ThSi2-type yttrium disilicide (space group No. 141), Ga replacing Si (Ga_Si), 1-in-36 replacement
functional: optB88-vdW
remark: doubtful: it includes the strain energy of another functional's geometry
substitution energy: -0.36 eV

ZrTaIr2Si2 (zirconium tantalum iridium silicide) (space group No. 11), Sc replacing Ta (Sc_Ta), 1-in-4 replacement
functional: PET-OMat-S (machine-learned potential)
substitution energy: -0.82 eV

Hf-Cr compound HfCr3 (space group No. 12), Sc replacing Hf (Sc_Hf) (16-fold site), 1-in-9 replacement
functional: r2SCAN+SOC
remark: doubtful: it includes the strain energy of another functional's geometry
substitution energy: 0.76 eV

InGa4As2Sb3 (space group No. 160), P replacing Sb (P_Sb) (site 3 of 3), 1-in-9 replacement
functional: PET-MAD-S 1.6 (machine-learned potential)
substitution energy: -0.27 eV

HfNiP (hafnium nickel phosphide) (space group No. 62), Nb replacing Hf (Nb_Hf), 1-in-8 replacement
functional: HSE06
substitution energy: 0.56 eV

Cu3Au-type TiPt3, Y replacing Ti (Y_Ti), 1-in-8 replacement
functional: HSE06
remark: doubtful
substitution energy: -0.81 eV

TaNbC2 (tantalum niobium carbide) (space group No. 187), Si replacing C (Si_C) (next to 3 Nb and 2 Ta), 1-in-16 replacement
functional: PET-OMAD-S (machine-learned potential)
substitution energy: 2.87 eV

Mg2Mo3O8 (magnesium molybdenum oxide) (space group No. 186), La replacing Mo (La_Mo), 1-in-6 replacement
functional: HSE06
remark: doubtful: it includes the strain energy of another functional's geometry
substitution energy: 0.22 eV

Ag2CdSiSe3Te (space group Cm), Hg substituting for Cd, 1 in 4
functional: r2SCAN
substitution energy: 0.89 eV

MnNiZn6 (space group P4/mmm), Cu substituting for Ni, 1 in 4
functional: PBEsol
substitution energy: 0.54 eV

Sn2Si3C2Ge3 (space group No. 5), Ga replacing Sn (Ga_Sn), 1-in-6 replacement
functional: LDA
substitution energy: -0.22 eV

Ru-Rh-Al compound Ru5Rh2Al7 (space group No. 10), Cu replacing Ru (Cu_Ru) (site 2 of 3), 1-in-10 replacement
functional: AM05
remark: doubtful: it includes the strain energy of another functional's geometry
substitution energy: 0.15 eV

CaZnIn5 (space group P4/mmm), Pb substituting for In (12-fold site), 1 in 20
functional: r2SCAN+rVV10+SOC
remark: doubtful: it includes the strain energy of another functional's geometry
substitution energy: 0.06 eV

Zn2SnGeO6 (space group No. 146), Al replacing Zn (Al_Zn) (site 2 of 2), 1-in-8 replacement
functional: rev-vdW-DF2
remark: doubtful: it includes the strain energy of another functional's geometry
substitution energy: -3.14 eV

InGaAlSb3 (indium gallium aluminum antimonide) (space group No. 156), Hg replacing In (Hg_In) (site 1 of 2), 1-in-6 replacement
functional: PBEsol
substitution energy: 0.59 eV

Y-Pd-Zn compound Y3Pd2Zn (space group No. 123), Li replacing Pd (Li_Pd), 1-in-8 replacement
functional: WC
remark: doubtful: it includes the strain energy of another functional's geometry
substitution energy: 1.83 eV

Hf-Ni-Al compound HfNi4Al3 (space group No. 166), Zn replacing Al (Zn_Al) (8-fold site), 1-in-12 replacement
functional: HSE06
remark: doubtful: it includes the strain energy of another functional's geometry
substitution energy: 0.91 eV

Zr3Ti3SiAs2 (space group No. 157), P replacing As (P_As), 1-in-6 replacement
functional: SevenNet-0 (machine-learned potential)
substitution energy: -0.57 eV

Ti2Ag (space group I4/mmm), Cu substituting for Ti, 1 in 18
functional: r2SCAN+rVV10
substitution energy: 0.71 eV

Pb3SSeTe (space group No. 12), Cl replacing S (Cl_S), 1-in-6 replacement
functional: LAK
remark: doubtful: it includes the strain energy of another functional's geometry
substitution energy: -0.45 eV

Ca3Sn2O7 (calcium tin oxide) (space group No. 36), S replacing O (S_O) (next to 2 Ca and 2 Sn), 1-in-14 replacement
functional: SCAN+rVV10
remark: doubtful: it includes the strain energy of another functional's geometry
substitution energy: 3.46 eV

Sc3Te2Se2 (space group P-1), Y substituting for Sc (next to 3 Se and 3 Te), 1 in 12
functional: PET-OMat-S (machine-learned potential)
substitution energy: -0.36 eV

InAl5Sb6 (indium aluminum antimonide) (space group No. 6), Sn replacing Sb (Sn_Sb) (site 6 of 6), 1-in-12 replacement
functional: r2SCAN
substitution energy: 1.28 eV

CsGaSe2 (cesium gallium selenide) (space group No. 15), Sn replacing Ga (Sn_Ga), 1-in-8 replacement
functional: r2SCAN+SOC
remark: doubtful: it includes the strain energy of another functional's geometry
substitution energy: 1.75 eV